Simulation summary

At the r2SCAN+rVV10 with HSE06 band edges level, Im-3m Nb(100) on Pca21 HfO2(100) (remark: this method failed a lab check: a barrier's change between two metals on one substrate) shows an electron injection barrier of 1.46 eV and a hole injection barrier of 4.58 eV. At the r2SCAN+rVV10 with HSE06 band edges level, a film of Ni(111) on M′-fergusonite-structured YTaO4(010) shows an electron injection barrier of 1.26 eV. At the r2SCAN with hybrid band edges level, amorphous Ti0.7Al0.3O1.85 on InGaP2 (remark: a learned potential made the glass; this method failed its lab check) shows a CBO (Ti0.7Al0.3O1.85 minus InGaP2) of 0.91 eV and a VBO (barrier for holes from InGaP2 into Ti0.7Al0.3O1.85) of 2.639 eV. According to r2SCAN+rVV10 with HSE06 band edges, a film of Rh(001) on Si-terminated X1 oxyorthosilicate-structured La2SiO5(010) has an electron injection barrier of 2.84 eV.